crystal & symmetry & functional & remark & enthalpy of formation [eV atom⁻¹] \\
\hline
SnZnTe2 & P-6m2 & DFT (LDA) & doubtful: it includes the strain energy of another functional's geometry & -0.04 \\
Mn4GaAlC2 (manganese gallium aluminum carbide) & P-6m2 & DFT-PBEsol & doubtful & -0.19 \\
MgBi2SnO6 (magnesium bismuth tin oxide) & Cm & DFT-r2SCAN & doubtful: it includes the strain energy of another functional's geometry & -1.74 \\
Fe4Ti4Ge5Sn2 & Fmm2 & DFT-PBE & - & -0.29 \\